Relaxed structures from a DFT study of Zr on Zn's site in MgZnO2 (Pmc21)

They can include metastable forms and reference structures, such as a clean host or a free molecule. Learned potentials proposed many of the starting structures, and made any amorphous part.

A periodic cell (Mg16O32Zn15Zr, charge +2), relaxed in r2SCAN:
64
Lattice="-6.5291 5.614 5.1527 -6.5291 5.614 -5.1527 -6.5291 -5.614 5.1527" pbc="T T T"
Mg -6.57 4.584 -2.591
O -8.195 3.747 -1.973
O -4.899 3.802 -1.986
O -9.801 6.512 -1.963
Mg -9.774 0.929 -0.093
Zn -11.428 3.81 -0.066
Mg -6.536 0.985 0.017
Mg -3.261 0.986 0.016
Zn -8.187 3.734 0.007
Zn -4.898 3.735 0.003
Mg -13.038 6.576 0.005
Mg -9.817 6.577 0.004
Zn -11.429 9.353 0.013
O -8.207 1.847 0.598
O -4.899 1.862 0.606
O -13.038 4.691 0.617
O -9.818 4.691 0.618
O -6.547 4.656 0.608
O -11.428 7.482 0.613
O -13.058 10.334 0.603
O -11.427 1.836 0.673
Mg -9.757 -1.032 2.562
Mg -6.527 -0.958 2.568
Mg -3.269 -0.958 2.568
Zn -14.789 1.892 2.558
Zn -8.066 1.892 2.56
Zn -4.899 1.864 2.585
Mg -6.524 4.613 2.574
Mg -13.104 4.756 2.577
Mg -9.752 4.755 2.578
Zn -14.692 7.498 2.572
Zn -11.428 7.518 2.592
Zr -11.428 1.874 2.684
O -4.899 -1.905 3.124
O -16.346 6.517 3.098
O -8.13 -1.867 3.178
O -13.072 0.9 3.203
O -9.78 0.899 3.203
O -6.525 0.898 3.19
O -14.663 3.746 3.164
O -8.191 3.747 3.163
O -4.898 3.736 3.185
O -11.428 3.8 3.151
O -13.064 6.583 3.204
O -9.791 6.582 3.203
Mg -6.552 -4.686 5.061
Zn -8.14 -1.88 5.158
Mg -13.124 0.903 5.245
Mg -9.73 0.904 5.246
Zn -14.701 3.748 5.156
Zn -8.155 3.747 5.155
Zn -11.427 3.819 5.25
O -11.427 1.855 5.536
O -8.119 -3.767 5.75
O -14.718 1.868 5.737
O -8.137 1.868 5.739
O -13.072 4.713 5.747
O -9.783 4.714 5.747
O -9.778 -0.957 5.761
O -16.328 4.72 5.755
Zn -11.428 1.852 7.625
Mg -9.802 -1.001 7.727
Zn -14.692 1.882 7.724
O -13.038 0.903 8.252

A periodic cell (Mg16O32Zn15Zr, charge +2), relaxed in r2SCAN with forces of up to 0.23 eV/Å left:
64
Lattice="-6.5291 5.614 5.1527 -6.5291 5.614 -5.1527 -6.5291 -5.614 5.1527" pbc="T T T"
Mg -6.561 4.55 -2.615
Mg -9.786 4.652 -2.57
O -8.185 3.725 -1.98
O -4.889 3.775 -1.992
O -9.808 6.511 -1.967
Mg -9.765 0.915 -0.012
Mg -6.522 0.961 0.001
Mg -3.26 0.959 0.001
Zn -8.159 3.724 -0.001
Zn -4.888 3.728 0
Zn -11.422 3.77 0
Mg -13.034 6.571 -0.003
Mg -9.803 6.57 -0.003
Zn -11.418 9.329 -0.001
O -8.171 1.843 0.584
O -4.89 1.852 0.585
O -13.044 4.685 0.587
O -9.794 4.682 0.585
O -6.528 4.653 0.622
O -11.418 7.466 0.608
O -13.054 10.29 0.582
O -11.42 1.824 0.741
Mg -9.748 -1.062 2.539
Zn -14.793 1.874 2.542
Zn -8.049 1.875 2.543
Mg -13.097 4.737 2.545
Mg -9.741 4.736 2.542
Mg -6.527 -0.961 2.584
Zn -4.891 1.861 2.563
Mg -16.319 4.611 2.591
Mg -6.521 4.611 2.589
Zn -14.684 7.481 2.574
Zn -11.419 7.488 2.586
Zr -11.418 1.847 2.833
O -4.891 -1.903 3.147
O -13.117 0.851 3.146
O -9.72 0.853 3.146
O -11.419 3.821 3.102
O -16.343 6.516 3.145
O -8.126 -1.89 3.173
O -6.503 0.898 3.186
O -14.651 3.728 3.155
O -8.188 3.729 3.157
O -4.891 3.727 3.173
O -13.061 6.56 3.189
O -9.779 6.557 3.189
Mg -6.545 -4.698 5.141
Zn -14.674 3.728 5.146
Zn -8.164 3.731 5.148
Zn -8.146 -1.889 5.152
Mg -13.132 0.875 5.193
Mg -9.708 0.875 5.193
O -11.42 1.848 5.163
Zn -11.423 3.834 5.228
O -8.14 -3.772 5.736
O -14.694 1.851 5.742
O -8.145 1.852 5.742
O -16.311 4.675 5.736
O -9.777 -0.96 5.776
O -13.059 4.695 5.762
O -9.783 4.692 5.761
Zn -14.687 1.866 7.727
Zn -11.424 1.853 7.872
O -13.03 0.9 8.3

A periodic cell (Mg40O80Zn39Zr, charge +2), relaxed in r2SCAN with forces of up to 0.12 eV/Å left:
160
Lattice="13.0582 0 0 6.5291 5.614 -10.3053 6.5291 11.228 5.1527" pbc="T T T"
Mg 6.49 4.566 -7.734
Mg 9.83 4.567 -7.733
Mg 13.068 4.645 -7.742
Mg 16.308 4.646 -7.742
Zn 11.542 7.518 -7.741
Zn 14.688 7.491 -7.73
Zn 17.831 7.517 -7.743
Mg 13.065 10.296 -7.738
Mg 16.312 10.295 -7.736
Mg 9.846 10.382 -7.72
Mg 19.531 10.381 -7.719
Zr 8.158 7.491 -7.566
O 21.219 9.429 -7.15
O 6.504 6.507 -7.093
O 9.813 6.507 -7.091
O 13.07 6.515 -7.113
O 16.306 6.514 -7.111
O 11.411 9.371 -7.149
O 14.688 9.37 -7.149
O 17.966 9.37 -7.149
O 13.059 12.161 -7.139
O 16.317 12.162 -7.14
O 19.577 12.21 -7.116
O 22.861 12.21 -7.115
Zn 14.695 3.746 -5.166
Mg 13.068 12.207 -5.163
Mg 16.312 12.205 -5.163
Zn 14.684 14.979 -5.174
Zn 17.944 14.988 -5.17
Zn 21.212 14.994 -5.159
Zn 24.478 14.988 -5.169
Zn 4.871 3.72 -5.141
Zn 8.161 3.716 -5.131
Zn 11.457 3.719 -5.139
Mg 13.082 6.559 -5.139
Mg 16.297 6.562 -5.136
Zn 11.46 9.369 -5.144
Zn 14.689 9.369 -5.149
Zn 17.929 9.369 -5.144
Mg 19.574 12.236 -5.144
Mg 22.866 12.236 -5.142
Mg 6.456 6.516 -5.045
Mg 9.866 6.515 -5.043
Zn 8.168 9.445 -5.021
O 8.161 7.471 -4.806
O 11.456 7.487 -4.569
O 14.688 7.49 -4.558
O 17.925 7.487 -4.569
O 9.819 10.338 -4.571
O 13.065 10.333 -4.555
O 16.318 10.331 -4.558
O 19.57 10.338 -4.574
O 11.445 13.118 -4.561
O 14.691 13.116 -4.557
O 17.935 13.117 -4.561
O 21.22 13.111 -4.567
O 19.572 15.939 -4.556
O 22.855 15.94 -4.555
O 6.519 4.656 -4.537
O 9.805 4.653 -4.538
O 13.068 4.692 -4.54
O 16.317 4.694 -4.54
O 13.063 15.946 -4.531
O 16.306 15.947 -4.531
Zn 4.897 1.864 -2.591
Zn 8.164 1.858 -2.57
Zn 11.434 1.864 -2.59
Zn 14.691 1.859 -2.62
Mg 6.521 4.618 -2.565
Mg 9.801 4.618 -2.566
Mg 13.066 4.647 -2.578
Mg 16.315 4.649 -2.578
Zn 8.158 7.473 -2.64
Zn 11.462 7.492 -2.566
Zn 14.687 7.494 -2.57
Zn 17.92 7.492 -2.567
Mg 9.817 10.283 -2.583
Mg 13.07 10.287 -2.579
Mg 16.313 10.286 -2.581
Mg 19.568 10.285 -2.586
Zn 11.431 13.086 -2.573
Zn 14.697 13.1 -2.569
Zn 17.964 13.086 -2.574
Zn 21.227 13.102 -2.578
O 6.535 6.528 -2.058
O 9.786 6.529 -2.06
O 8.162 9.35 -2.087
O 4.879 3.741 -1.978
O 8.161 3.743 -1.982
O 11.444 3.741 -1.976
O 14.69 3.725 -1.964
O 13.066 6.513 -1.968
O 16.312 6.517 -1.97
O 11.438 9.369 -2.006
O 14.691 9.37 -1.989
O 17.947 9.37 -2.009
O 9.795 12.144 -1.989
O 19.597 12.145 -1.989
O 13.066 12.157 -1.97
O 16.325 12.156 -1.971
O 11.394 14.968 -1.973
O 14.689 15.009 -1.975
O 17.984 14.968 -1.972
O 21.218 14.979 -1.991
Mg 6.531 6.572 -0.055
Mg 9.791 6.571 -0.055
Zn 8.164 9.344 -0.061
Mg 3.293 0.934 -0.044
Mg 13.027 0.934 -0.042
Mg 6.53 0.963 -0.009
Mg 9.789 0.964 -0.009
Zn 4.899 3.75 -0.001
Zn 8.163 3.752 0.003
Zn 11.426 3.751 0
Zn 14.691 3.832 -0.024
Mg 13.058 6.585 -0.001
Mg 16.323 6.587 -0.002
Zn 11.434 9.364 -0.011
Zn 14.694 9.361 0.003
Zn 17.955 9.367 -0.014
Mg 9.794 12.177 -0.021
Mg 13.062 12.175 0.001
Mg 16.327 12.176 0.001
Mg 19.595 12.178 -0.022
O 8.161 7.47 0.535
O 4.877 1.861 0.606
O 8.159 1.87 0.594
O 11.442 1.862 0.605
O 3.259 4.699 0.627
O 6.522 4.708 0.589
O 9.802 4.708 0.591
O 13.065 4.698 0.629
O 11.413 7.471 0.561
O 14.691 7.474 0.592
O 17.967 7.474 0.561
O 9.781 10.3 0.56
O 13.057 10.305 0.6
O 16.329 10.306 0.599
O 19.605 10.301 0.561
O 11.422 13.072 0.584
O 14.694 13.073 0.594
O 17.968 13.071 0.585
O 21.224 13.09 0.565
O 1.631 1.843 0.732
Zn 8.158 7.494 2.534
Mg 6.539 10.276 2.534
Mg 9.781 10.275 2.533
Zn 4.92 7.522 2.553
Zn 11.401 7.519 2.553
Zn 14.692 7.531 2.578
Mg 13.052 10.286 2.571
Mg 16.326 10.287 2.57
O 8.159 9.372 3.147
O 11.409 9.393 3.152
O 14.689 9.401 3.163
O 17.968 9.394 3.152
O 9.78 12.145 3.168
O 19.605 12.144 3.171
O 13.049 12.156 3.18
O 16.336 12.157 3.18

A periodic cell (Mg16O32Zn15Zr, charge +2), relaxed in HSE06:
64
Lattice="-6.5291 5.614 5.1527 -6.5291 5.614 -5.1527 -6.5291 -5.614 5.1527" pbc="T T T"
Mg -6.566 4.581 -2.594
O -8.189 3.746 -1.975
O -4.898 3.791 -1.99
O -9.803 6.519 -1.964
Mg -9.768 0.926 -0.075
Zn -11.427 3.815 -0.064
Mg -6.533 0.978 0.011
Mg -3.264 0.978 0.011
Zn -8.178 3.734 0.004
Zn -4.899 3.734 0
Mg -13.043 6.578 0.008
Mg -9.812 6.578 0.007
Zn -11.427 9.349 0.007
O -8.197 1.852 0.599
O -4.898 1.863 0.602
O -13.042 4.688 0.607
O -9.813 4.688 0.607
O -6.543 4.661 0.61
O -11.427 7.482 0.609
O -13.059 10.323 0.599
O -11.427 1.84 0.692
Mg -9.76 -1.033 2.559
Mg -6.533 -0.954 2.571
Mg -3.264 -0.954 2.571
Zn -14.794 1.895 2.556
Zn -8.061 1.895 2.556
Zn -4.899 1.867 2.579
Mg -6.523 4.628 2.578
Mg -13.108 4.748 2.568
Mg -9.747 4.748 2.568
Zn -14.689 7.497 2.574
Zn -11.427 7.509 2.587
Zr -11.428 1.87 2.686
O -4.898 -1.898 3.127
O -11.427 3.786 3.146
O -16.346 6.531 3.113
O -8.137 -1.868 3.177
O -13.068 0.903 3.196
O -9.788 0.904 3.196
O -6.522 0.904 3.189
O -14.669 3.745 3.162
O -8.186 3.745 3.162
O -4.899 3.737 3.18
O -13.063 6.573 3.196
O -9.792 6.573 3.197
Mg -6.558 -4.688 5.078
Zn -8.148 -1.879 5.157
Mg -13.121 0.907 5.243
Mg -9.734 0.907 5.243
Zn -14.697 3.744 5.152
Zn -8.159 3.744 5.152
Zn -11.428 3.82 5.253
O -11.428 1.86 5.542
O -14.711 1.869 5.744
O -8.144 1.869 5.743
O -13.07 4.707 5.748
O -9.786 4.707 5.748
O -8.13 -3.762 5.751
O -9.784 -0.953 5.763
O -16.325 4.709 5.752
Zn -11.428 1.859 7.641
Mg -9.803 -0.986 7.732
Zn -14.694 1.883 7.727
O -13.038 0.917 8.266

A periodic cell (Mg16O32Zn15Zr, charge +1, net moment 1 μB), relaxed in HSE06 with forces of up to 0.13 eV/Å left:
64
Lattice="-6.5291 5.614 5.1527 -6.5291 5.614 -5.1527 -6.5291 -5.614 5.1527" pbc="T T T"
Mg -6.566 4.581 -2.605
O -8.188 3.748 -1.986
O -4.9 3.789 -1.998
O -9.805 6.518 -1.972
Mg -9.776 0.928 -0.075
Zn -11.429 3.807 -0.063
Mg -6.536 0.98 0.001
Mg -3.264 0.98 0.001
Zn -8.183 3.736 -0.004
Zn -4.9 3.739 -0.007
Mg -13.043 6.579 -0.003
Mg -9.816 6.58 -0.003
Zn -11.429 9.354 -0.004
O -8.198 1.852 0.585
O -4.9 1.865 0.588
O -13.044 4.696 0.599
O -9.814 4.696 0.6
O -6.546 4.661 0.605
O -11.429 7.485 0.598
O -13.06 10.324 0.591
O -11.429 1.834 0.713
Mg -9.764 -1.033 2.547
Zn -14.792 1.893 2.544
Zn -8.066 1.893 2.544
Mg -6.534 -0.954 2.567
Mg -3.267 -0.954 2.568
Zn -4.9 1.863 2.567
Mg -6.524 4.628 2.573
Mg -13.111 4.749 2.557
Mg -9.748 4.749 2.558
Zn -14.696 7.494 2.568
Zn -11.429 7.507 2.578
Zr -11.428 1.867 2.711
O -4.9 -1.9 3.12
O -11.429 3.794 3.137
O -16.351 6.527 3.111
O -8.141 -1.867 3.167
O -13.073 0.896 3.188
O -9.785 0.895 3.188
O -6.525 0.904 3.181
O -14.67 3.745 3.153
O -8.188 3.745 3.152
O -4.9 3.733 3.168
O -13.064 6.572 3.188
O -9.794 6.572 3.188
Mg -6.554 -4.686 5.078
Zn -8.146 -1.878 5.148
Zn -14.695 3.747 5.144
Zn -8.163 3.747 5.143
Mg -13.128 0.902 5.234
Mg -9.73 0.902 5.234
Zn -11.429 3.828 5.25
O -11.429 1.858 5.488
O -8.132 -3.762 5.738
O -14.715 1.87 5.733
O -8.143 1.87 5.733
O -16.327 4.71 5.744
O -13.073 4.716 5.746
O -9.785 4.716 5.747
O -9.783 -0.953 5.758
Zn -11.429 1.858 7.625
Mg -9.805 -0.986 7.726
Zn -14.692 1.88 7.72
O -13.037 0.913 8.264

A periodic cell (Mg16O32Zn15Zr, charge +2), relaxed in DD-RSH-CAM with forces of up to 0.15 eV/Å left:
64
Lattice="-6.5291 5.614 5.1527 -6.5291 5.614 -5.1527 -6.5291 -5.614 5.1527" pbc="T T T"
Mg -6.562 4.583 -2.595
O -8.184 3.751 -1.982
O -4.898 3.788 -1.995
O -9.804 6.521 -1.96
Mg -9.758 0.916 -0.062
Zn -11.427 3.822 -0.062
Mg -6.53 0.967 0.007
Mg -3.267 0.967 0.007
Zn -8.174 3.737 0.003
Zn -4.899 3.736 0.002
Mg -13.045 6.573 0.007
Mg -9.81 6.573 0.007
Zn -11.427 9.348 0.002
O -8.188 1.85 0.593
O -4.898 1.859 0.594
O -13.046 4.689 0.608
O -9.81 4.689 0.608
O -6.54 4.671 0.613
O -11.427 7.476 0.601
O -13.059 10.318 0.604
O -11.428 1.838 0.696
Mg -9.764 -1.03 2.558
Mg -6.536 -0.946 2.574
Mg -3.261 -0.946 2.574
Zn -14.796 1.896 2.554
Zn -8.059 1.895 2.554
Zn -4.898 1.868 2.577
Mg -6.521 4.643 2.578
Mg -13.113 4.744 2.563
Mg -9.742 4.745 2.563
Zn -14.688 7.495 2.575
Zn -11.427 7.5 2.584
Zr -11.428 1.869 2.68
O -4.898 -1.886 3.124
O -11.427 3.775 3.144
O -16.345 6.536 3.131
O -8.142 -1.863 3.171
O -13.062 0.907 3.193
O -9.793 0.907 3.193
O -6.522 0.907 3.193
O -4.899 3.744 3.17
O -14.676 3.75 3.157
O -8.179 3.75 3.157
O -13.063 6.562 3.196
O -9.792 6.562 3.196
Mg -6.568 -4.698 5.091
Zn -8.153 -1.877 5.156
Mg -13.118 0.907 5.239
Mg -9.738 0.907 5.239
Zn -14.694 3.742 5.152
Zn -8.161 3.743 5.152
Zn -11.428 3.818 5.255
O -11.428 1.858 5.549
O -8.139 -3.764 5.746
O -14.707 1.862 5.741
O -8.148 1.862 5.74
O -9.786 -0.944 5.766
O -16.325 4.705 5.757
O -13.068 4.706 5.756
O -9.787 4.705 5.756
Mg -9.806 -0.971 7.73
Zn -14.696 1.881 7.728
Zn -11.428 1.861 7.656
O -13.039 0.921 8.284

A periodic cell (Mg16O32Zn15Zr, charge +1, net moment 1 μB), relaxed in DD-RSH-CAM with forces of up to 0.15 eV/Å left:
64
Lattice="-6.5291 5.614 5.1527 -6.5291 5.614 -5.1527 -6.5291 -5.614 5.1527" pbc="T T T"
Mg -6.562 4.584 -2.606
O -8.183 3.753 -1.992
O -4.9 3.785 -2.004
O -9.806 6.521 -1.968
Mg -9.765 0.917 -0.061
Zn -11.429 3.815 -0.061
Mg -6.533 0.968 -0.004
Mg -3.268 0.968 -0.004
Zn -8.178 3.739 -0.006
Zn -4.9 3.74 -0.006
Mg -13.045 6.575 -0.004
Mg -9.813 6.575 -0.004
Zn -11.429 9.351 -0.008
O -8.188 1.851 0.58
O -4.9 1.86 0.581
O -13.049 4.697 0.6
O -9.809 4.698 0.601
O -6.543 4.671 0.608
O -11.429 7.479 0.59
O -13.061 10.317 0.596
O -11.429 1.833 0.715
Mg -9.768 -1.031 2.546
Zn -14.794 1.894 2.543
Zn -8.065 1.894 2.543
Mg -6.537 -0.946 2.569
Mg -3.263 -0.946 2.57
Zn -4.9 1.865 2.565
Mg -6.522 4.644 2.572
Mg -13.115 4.745 2.553
Mg -9.743 4.745 2.553
Zn -14.694 7.493 2.569
Zn -11.429 7.497 2.574
Zr -11.428 1.865 2.703
O -4.9 -1.887 3.117
O -14.678 3.751 3.147
O -11.429 3.784 3.135
O -8.18 3.751 3.147
O -16.349 6.533 3.129
O -8.147 -1.861 3.161
O -13.068 0.899 3.185
O -9.79 0.899 3.185
O -6.524 0.908 3.184
O -4.9 3.741 3.159
O -13.065 6.562 3.187
O -9.794 6.561 3.188
Mg -6.564 -4.697 5.092
Zn -8.151 -1.875 5.147
Zn -14.692 3.745 5.143
Zn -8.166 3.745 5.143
Mg -13.125 0.903 5.229
Mg -9.734 0.903 5.229
Zn -11.429 3.827 5.251
O -11.429 1.857 5.496
O -8.142 -3.763 5.732
O -14.711 1.862 5.73
O -8.148 1.862 5.73
O -16.326 4.703 5.749
O -9.786 -0.943 5.761
O -13.072 4.713 5.753
O -9.787 4.713 5.753
Zn -11.429 1.861 7.643
Mg -9.808 -0.97 7.725
Zn -14.693 1.879 7.722
O -13.039 0.919 8.282
